DFT results

KTaO3 in Pm-3m | hybrid DFT (HSE06) (remark: doubtful) | harmonic average of the effective mass of holes over crystal directions: 1.393 mₑ
Mg3BN3 in P4/mmm, #123 | DFT-LDA (remark: doubtful) | harmonic average of the effective mass of holes over crystal directions: 0.750 mₑ
BaSrScSbO6 in R3 | hybrid DFT (HSE06) (remark: doubtful) | harmonic average of the effective mass of holes over crystal directions: 1.394 mₑ
HgCa2O3 in Immm, #71 | DFT-LDA (remark: doubtful) | harmonic average of the effective mass of holes over crystal directions: 1.036 mₑ
K2NiF4-type SnBa2O4 | DFT-LDA | harmonic average of the effective mass of holes over crystal directions: 1.627 mₑ | median photon energy hν for optical transitions: 8.080 eV
CdZnTe2 in P-4m2, #115 | DFT (r2SCAN) | harmonic average of the effective mass of holes over crystal directions: 0.225 mₑ
VLi3O4 in P2/c, #13 | DFT-LDA | harmonic average of the effective mass of holes over crystal directions: 1.372 mₑ
C6H17BiN2O5 in P-1, #2 | r2SCAN+D3(BJ) (remark: doubtful) | harmonic average of the effective mass of holes over crystal directions: 7.257 mₑ
Ruddlesden–Popper Ti2Sr3O7 in I4/mmm, #139 | r2SCAN-L | harmonic average of the effective mass of holes over crystal directions: 1.447 mₑ
BaK2SiSe4 in I-42m, #121 | PBEsol+D3 | harmonic average of the effective mass of holes over crystal directions: 0.943 mₑ
C5FeSe5 in C2/c, #15, under biaxial strain of +2% in the (100) plane | DFT-LDA | harmonic average of the effective mass of holes over crystal directions: 1.200 mₑ
AuMgRbTe2 in I-4m2, #119 | WC (remark: doubtful) | harmonic average of the effective mass of holes over crystal directions: 0.781 mₑ